First-principles data

crystal  space group  case  functional  remark  highest phonon wavenumber at q = 0 (without LO–TO splitting) [cm-1]
PtCo$_2$Pd  P4mm, tetragonal  -  EAM (force field)  without LO-TO splitting  275
La$_2$Ge$_2$Se  R$\bar{3}$m, rhombohedral  at 2 GPa  PET-OMAD-S (machine-learned potential)  without LO-TO splitting  210
ordered Mg$_{0.4}$Zn$_{0.6}$O  R$\bar{3}$m, rhombohedral  -  PBEsol  without LO-TO splitting  628
ordered Sn$_{2.5}$Si$_{1.5}$Pb  R3m, rhombohedral  -  PBEsol  without LO-TO splitting  417
vacancy-ordered double perovskite Rb$_2$SnBr$_6$  -  -  PBEsol  without LO-TO splitting  211
VCu  Pm$\bar{3}$m, cubic  -  HSE06  without LO-TO splitting  214
V$_2$Mn$_3$Si  R$\bar{3}$m, rhombohedral  -  r2SCAN  doubtful; without LO-TO splitting  549
TiMo$_2$  Fd$\bar{3}$m, cubic  -  SevenNet-l3i5 (machine-learned potential)  without LO-TO splitting  266
InSnSb$_2$  Cmmm, orthorhombic  on the lattice of AuSnSb2  HSE06  without LO-TO splitting  149
AgMg2AlTe4  I-42m  at 1.5 GPa  r2SCAN  without LO-TO splitting  318
LaSc$_5$O$_9$  Cm, monoclinic  -0.8% uniaxial strain along [010]  PBEsol  without LO-TO splitting  667
Na$_2$HgO$_2$  I4/mmm, tetragonal  -0.5% uniaxial strain along [100]  PBEsol  without LO-TO splitting  621
V4MoAl  P4/mmm  -  PBEsol  without LO-TO splitting  348
cotunnite (PbCl2)  Pnma  -  PBEsol  without LO-TO splitting  220
ZnSnBi$_2$  R3m, rhombohedral  -  PET-MAD-S 1.6 (machine-learned potential)  without LO-TO splitting  177
Mg2Sc2Ni  I4/mmm  -1% biaxial strain in the (001) plane  r2SCAN  without LO-TO splitting  277
Sr$_2$CuAg  P4/mmm, tetragonal  -  HISS  without LO-TO splitting  113
Pd$_7$Co  Fm$\bar{3}$m, cubic  -  EAM (force field)  without LO-TO splitting  230
RuIr$_5$  Cmmm, orthorhombic  -  PBEsol  without LO-TO splitting  226
TaNbVW  F$\bar{4}$3m, cubic  -  MACE-MPA-0 (machine-learned potential)  without LO-TO splitting  214
ordered Cd$_{0.2}$Zn$_{0.8}$Se$_{0.4}$Te$_{0.6}$  R3m, rhombohedral  -  PBEsol  without LO-TO splitting  228
Ge$_5$Si$_2$C  P3m1, trigonal  -1.5% uniaxial strain along [11-20]  r2SCAN  without LO-TO splitting  743
SrPtGe$_3$  I4mm, tetragonal  +3.6% uniaxial strain along [001], other dimensions held  r2SCAN  without LO-TO splitting  210
Cd$_4$Zn$_2$Se$_2$Te$_3$S  P1, triclinic  +2% biaxial strain in the (100) plane  MACE-MPA-0 (machine-learned potential)  without LO-TO splitting  242